{"compound": "Ti dopant on the Zr site at the 180° (010) domain wall in orthorhombic Pca2_1 ZrO2", "system": "with the tetragonal pattern reversed and the polar layers in register, which is locally Pbca, charge 0, defect at (0, 0, 0) of the non-polar parent's cell, one defect per 54 Å² of wall", "method": "r²SCAN+rVV10", "shortest bond of Ti (at its best place at the wall) [Å]": 1.86, "Bader charge of Ti (at its best place at the wall) [e]": 2.36, "shortest bond of Ti (in its preferred domain) [Å]": 1.86, "Bader charge of Ti (in its preferred domain) [e]": 2.36}
{"compound": "Ti in place of Al at the 180° domain wall on (21-30) in wurtzite AlN", "system": "an IDB* with a kink every 2½ cells, whose step moves those kinks, charge +1, one defect per 82 Å² of wall", "method": "r²SCAN+rVV10", "shortest bond of Ti (at its best place at the wall) [Å]": 1.89, "Bader charge of Ti (at its best place at the wall) [e]": 2.05, "shortest bond of Ti (in its preferred domain) [Å]": 1.91, "Bader charge of Ti (in its preferred domain) [e]": 2.05}